{"compound": "Cd₃Hg₂Te₅", "space_group": "No. 44", "method": "GGA-PBEsol", "lowest zone-centre optic mode frequency (negative when imaginary) [1/cm]": 21.02}
{"compound": "NbPd₅Al", "space_group": "No. 123", "system": "Zn(Pd) (11-fold site), 1 out of 20", "method": "OFR2", "DOS near EF (about ±0.4 eV) [states/eV per atom]": 0.705}
{"compound": "SrHfPt(100) slab", "space_group": "No. 129", "system": "thickness t = 9.3 Å", "method": "MS0", "work function φ [eV]": 3.03}
{"compound": "Mg₂LaAu₄Zn", "space_group": "No. 166", "method": "GGA-PBEsol", "remark": "without LO-TO splitting", "highest phonon wavenumber at q = 0 (without LO–TO splitting) [1/cm]": 265}
{"compound": "TiCo2Al", "space_group": "Imm2", "method": "PET-OMat-S (machine-learned potential)", "lowest zone-centre optic mode frequency (negative when imaginary) [1/cm]": 157.9}
{"compound": "HfMnIr₂(110) slab", "space_group": "No. 225", "system": "thickness t = 6.7 Å", "method": "r²SCAN", "mean nearest-neighbour distance [Å]": 2.667, "geometric slab thickness excluding atomic radii [Å]": 4.821, "minimum interatomic distance [Å]": 2.612}
{"compound": "neptunium triiodide", "space_group": "No. 176", "method": "PBEsol+SOC", "remark": "not the ground state", "highest spin magnetic moment among all atomic sites [μ_B]": 3.662, "maximum absolute local orbital moment [μ_B]": 4.722}
{"compound": "Lu2ZnO4", "space_group": "C2/m", "system": "Ag substituting for Zn, 1 in 4", "method": "HSE", "theoretical max. energy gap near EF [eV]": 2.504, "theoretical HOMO-LUMO energy gap ΔEHL [eV]": 1.586, "M_tot per cell [μ_B]": 1, "highest spin magnetic moment among all atomic sites [μ_B]": 0.376}
{"compound": "Sr₂CuSi", "space_group": "No. 160", "system": "neutral Hᵢ, 28-atom supercell, referenced to the pure elements", "method": "optB88-vdW", "remark": "doubtful: it includes the strain energy of another functional's geometry", "defect formation enthalpy ΔHf [eV]": -0.74}
{"compound": "Sr₂NiCu₃Si₂(112̄0) slab", "space_group": "No. 156", "system": "thickness t = 4.1 Å", "method": "GGA-PBEsol", "surface energy σ [J/m2]": 1.19}
{"compound": "In6As5Sb", "space_group": "C2", "system": "Hg substituting for In (next to 4 As), 1 in 24", "method": "GGA-PBEsol", "substitution energy [eV]": 0.99}
{"compound": "lanthanum yttrium oxide", "space_group": "No. 187", "method": "OFR2", "theoretical max. energy gap near EF [eV]": 1.808, "theoretical HOMO-LUMO energy gap ΔEHL [eV]": 1.808}
{"compound": "Ti₄CSb₂(001) slab", "space_group": "No. 139", "system": "thickness t = 14.0 Å", "method": "r²SCAN", "surface energy σ [J/m2]": 0.70}
{"compound": "chalcopyrite zinc germanium arsenide", "space_group": "No. 122", "method": "HSE", "theoretical max. energy gap near EF [eV]": 1.044, "theoretical HOMO-LUMO energy gap ΔEHL [eV]": 1.044, "experiment": "band gap = 1.15 eV (chalcopyrite, 300 K)"}
{"compound": "Al₅P₃AsSb", "space_group": "No. 160", "system": "Te(P) (site 2 of 3), 1 out of 12", "method": "LDA", "remark": "doubtful", "M_tot per cell [μ_B]": 0.000, "highest spin magnetic moment among all atomic sites [μ_B]": 0.000}
{"compound": "HfCo₂P₂(112̄0) slab", "space_group": "No. 164", "system": "thickness t = 12.7 Å", "method": "GGA-PBEsol", "work function φ [eV]": 4.54}
{"compound": "NbIrIn", "space_group": "No. 189", "method": "r2SCAN+D3(BJ)+SOC", "theoretical VBM–CBM gap [eV]": 0.00}
{"compound": "Ca2Zn3In", "space_group": "Cm", "system": "Hg substituting for In, 1 in 4", "method": "LDA", "remark": "doubtful: it includes the strain energy of another functional's geometry", "substitution energy [eV]": -0.19}
{"compound": "SrCl₄", "space_group": "No. 2", "system": "Te(Cl) (site 3 of 4), 1 out of 24", "method": "TM", "M_tot per cell [μ_B]": 1, "highest spin magnetic moment among all atomic sites [μ_B]": 0.463}
{"compound": "Ir₂NiGa", "space_group": "No. 225", "system": "Fe(Ir), 1 out of 16", "method": "GGA-PBEsol", "DOS near EF (about ±0.4 eV) [states/eV per atom]": 0.949, "spin polarisation of the electronic states near the Fermi level [%]": -18.22, "M_tot per cell [μ_B]": 12.95, "highest spin magnetic moment among all atomic sites [μ_B]": 2.616}
{"compound": "Cd₃Hg₂S₂Se₃", "space_group": "No. 160", "method": "HISS", "theoretical max. energy gap near EF [eV]": 1.190, "theoretical HOMO-LUMO energy gap ΔEHL [eV]": 1.190}
{"compound": "calcium fluoride", "space_group": "No. 189", "system": "neutral Hᵢ, in the fluorine-rich limit, using a cell of 27 atoms", "method": "r²SCAN", "defect formation enthalpy ΔHf [eV]": 3.11}
{"compound": "Ga₄AlN₂P₃(112̄0) slab", "space_group": "No. 160", "system": "thickness t = 3.6 Å", "method": "HSE12s", "theoretical VBM–CBM gap [eV]": 3.20}
{"compound": "Sc₈SnSb₅", "space_group": "No. 82", "system": "neutral Arᵢ, 28-atom supercell, referenced to the pure elements", "method": "r2SCAN+rVV10+SOC", "remark": "doubtful: it includes the strain energy of another functional's geometry", "defect formation enthalpy ΔHf [eV]": 5.56}
{"compound": "Au₂AgZn", "space_group": "No. 123", "method": "PET-MAD-S 1.6 (machine-learned potential)", "second-order elastic constant C44 [GPa]": 40.85, "Poisson's ratio (Voigt–Reuss–Hill average)": 0.405, "longitudinal sound velocity vl (polycrystalline) [km/s]": 3.092, "transverse wave speed cT in a polycrystalline solid [km/s]": 1.237, "Debye temperature derived from elastic moduli [K]": 163.3}
{"compound": "Cu₃In", "space_group": "No. 139", "method": "HSEsol", "DOS near EF (about ±0.4 eV) [states/eV per atom]": 0.222}
{"compound": "L12 CrPt3", "space_group": "Pm-3m", "system": "(311) surface, 5.8 Å film", "method": "GGA-PBEsol", "surface energy σ [J/m2]": 2.47}
{"compound": "Ti₅Se₄(110) slab", "space_group": "No. 87", "system": "thickness t = 13.6 Å", "method": "r2SCAN+SOC", "DOS near EF (about ±0.2 eV) [states/eV per atom]": 0.667}
{"compound": "lead(II,IV) oxide", "space_group": "No. 55", "system": "Co(Pb) (site 1 of 2), 1 out of 12", "method": "r²SCAN", "M_tot per cell [μ_B]": 1, "highest spin magnetic moment among all atomic sites [μ_B]": 0.882}
{"compound": "Sc₆AlN₇", "space_group": "No. 148", "system": "O(N) (next to 6 Sc), 1 out of 14", "method": "LDA", "remark": "doubtful: it includes the strain energy of another functional's geometry", "substitution energy [eV]": -3.11}
{"compound": "Ag₂Al₂Se₃Te", "space_group": "No. 5", "method": "HSE", "theoretical max. energy gap near EF [eV]": 2.180, "theoretical HOMO-LUMO energy gap ΔEHL [eV]": 2.180}
{"compound": "TiGe₃O₈", "space_group": "No. 47", "method": "r²SCAN", "lattice constant a [Å]": 2.881, "b [Å]": 6.316, "c-axis lattice parameter [Å]": 6.336}